First-principles data

crystal & symmetry & functional & remark & net magnetic moment μ [μB/atom] \\
\hline
ordered Ga0.2Al0.8Sb & R3m & DFT-HSE06 & - & 0.0 \\
In2CS & I-42d & DFT-r2SCAN & - & 0.0 \\
ScIrGe & P-62m & DFT-r2SCAN & - & 0.0 \\
Th3N4 & R-3m & DFT-HSE06 & - & 0.0 \\
MoNi2Rh & Pmm2 & DFT-r2SCAN & - & 0.0 \\
Y2W2O9 & P21/c & DFT-HSE06 & - & 0.0 \\
TiRuSbO6 & P312 & DFT-r2SCAN & - & 0.0 \\
ZnBe2Se3 & Imm2 & r2SCAN+rVV10 & - & 0.0 \\
TaAl5 & P4/nmm & vdW-DF-cx & - & 0.0 \\
Sc7Ni2Te2 & Imm2 & DFT-r2SCAN & the magnetic order is undecided & 0.1 \\
thortveitite (Sc2Si2O7) & - & DFT-r2SCAN & - & 0.0 \\
Fe7O4(PO4)4 & P-1 & r2SCAN+U & - & 0.1 \\
Zr2Nb2C3 & C2/m & r2SCAN+rVV10 & - & 0.0 \\
Pm6HgS4 & Cmcm & r2SCAN+rVV10 & 4f moments left out; the magnetic order is undecided & 0.1 \\
CdInPSe & Pmn21 & r2SCAN+rVV10 & - & 0.0 \\
Y4Ir7Si6 & Im-3m & DFT-r2SCAN & - & 0.0 \\
M'-YTaO4 & P2/c & DFT-HSE06 & - & 0.0 \\
ordered SnSe0.5S0.5 & Pmc21 & r2SCAN+rVV10 & - & 0.0 \\
TaNb2WS8 & Imm2 & rev-vdW-DF2 & - & 0.0 \\
Hg3(AsO4)2 & R-3m & DFT-r2SCAN & - & 0.0 \\
HgMoN2 & P63mc & r2SCANh & - & 0.0 \\
Pd3As & I-4 & DFT-r2SCAN & - & 0.0 \\
LiHoRh2 & Fm-3m & DFT-r2SCAN & 4f moments left out & 0.0 \\
PbGeO4 & I-4 & DFT-r2SCAN & - & 0.0 \\
MgFe3Cr8O16 & P-4m2 & r2SCANh & the magnetic order is undecided & 0.0 \\
Cu2MgSnS4 & I-42m & DFT-r2SCAN & - & 0.0 \\
Zr6CN2 & P-31m & DFT-r2SCAN & the magnetic order is undecided & 0.2 \\
Sc2SiTe & R-3m & DFT-r2SCAN & - & 0.0 \\
tetragonal PrVO4 & I41/amd & r2SCAN+rVV10 & 4f moments left out & 0.0 \\
SmAuSb2 & P4/nmm & DFT-r2SCAN & 4f moments left out & 0.0 \\
Pd3Zn5 & P4/mmm & DFT-PBEsol & - & 0.0 \\
titanite-type CaAlTaO5 & - & DFT-r2SCAN & - & 0.0 \\